According to rev-vdW-DF2, a neutral W-on-Nb antisite in NbWS4 [Pmma] (24-atom cell, from the pure elements) (remark: doubtful: it includes the strain energy of another functional's geometry) has a formation energy of 0.52 eV.
At the LDA level, neutral V_{Se} in HgCdSeTe [No. 25] (32-atom supercell, referenced to the pure elements) shows a formation energy of 2.21 eV.
At the PBE level, a neutral Ge vacancy in WMoGe2Si2 [Cmmm] (36-atom cell, from the pure elements) shows a formation energy of 1.47 eV.
At the rev-vdW-DF2 level, a neutral Mo-on-W antisite in WMoTe4 [P-6m2] (24-atom cell, from the pure elements) shows a formation energy of -0.63 eV.
According to PBEsol, neutral Nb_{Al} (site 2 of 2) in Nb3TaAl4O16 [No. 71] (24-atom supercell, referenced to the pure elements) has a formation energy of 1.40 eV.
According to PET-MAD-S 1.6 (machine-learned potential), a neutral H interstitial in BiPd [P63/mmc] (32-atom cell, Pd-rich) has a formation energy of 0.74 eV.
According to PET-OMat-S (machine-learned potential), neutral V_{P} (site 1 of 5) in Al2GaIn2P5 [No. 8] (30-atom supercell, referenced to the pure elements) has a formation energy of 1.97 eV.
According to r2SCAN, neutral V_{P} in NiKPS4 [No. 136] (28-atom supercell, referenced to the pure elements) has a formation energy of 3.60 eV.
At the vdW-DF-cx level, neutral W_{Se} (site 2 of 6) in Mo3WSe6Te2 [No. 156] (36-atom supercell, referenced to the pure elements) (remark: doubtful: it includes the strain energy of another functional's geometry) shows a formation energy of 5.53 eV.
According to PBEsol, neutral V_{N} in molybdenum mononitride [No. 194] (supercell size: 32 atoms, chemical potential limit: Mo-rich) has a formation energy of 0.43 eV.
At the PBE level, neutral V_{Ti} in Al2TiZrSb2 [No. 22] (36-atom supercell, referenced to the pure elements) shows a formation energy of 2.31 eV.
At the MACE-MPA-0 (machine-learned potential) level, neutral V_{W} in Al5W [No. 182] (supercell size: 48 atoms, chemical potential limit: W-rich) shows a formation energy of 2.38 eV.